DFT results

- transition state of the gas-phase ligand metathesis of Sn(C2H5)Cl3 with Zn(C2H5)2 yielding Sn(C2H5)2Cl2 and Zn(C2H5)Cl, singlet path: ωB97X-D3(BJ) interatomic distance R(Sn-Cl) of the cleaving bond 2.37 Å, Mayer bond order of the breaking Sn–Cl bond 0.84, interatomic distance R(Zn-C) of the cleaving bond 2.02 Å, Mayer bond order of the breaking Zn–C bond 0.76, distance between the Sn and C atoms of the bond being made 2.77 Å, BO_Mayer(Sn–C) of the forming bond 0.28